{"compound": "Cs3Co2(ClO4)Cl6", "space_group": "Cmm2", "method": "r2SCAN", "formation energy [eV per atom]": -1.3}
{"compound": "Ba2NBr", "space_group": "R-3m", "method": "HSE06", "theoretical least direct gap [eV]": 1.91}
{"compound": "CaBiOCl3", "space_group": "Cmmm, orthorhombic", "method": "r²SCAN+rVV10", "net magnetic moment [μB per atom]": 0.0}
{"compound": "TlBe2F5", "space_group": "P4132", "method": "an optimally tuned hybrid (PBE-based)", "tuned share of exact exchange at short range [%]": 63.7, "spread of the Wannier function that it's tuned on [Å²]": 0.97}
{"compound": "PdPtI4", "space_group": "C2221, orthorhombic", "method": "HSE06+D3", "theoretical band gap [eV]": 1.0}
{"compound": "FeMoO4", "space_group": "P-1, triclinic", "method": "r²SCAN+U", "net magnetic moment [μB per atom]": 0.0}
{"compound": "MoNCl", "space_group": "Pmmn, orthorhombic", "method": "r²SCAN+D4", "density [g/cm³]": 4.86, "energy above competing phases [meV/atom]": 125, "states at Fermi level [per eV per atom]": 0.22}
{"compound": "YB2C2", "space_group": "P4/mbm, tetragonal", "method": "r2SCAN", "net magnetic moment [μB per atom]": 0.0}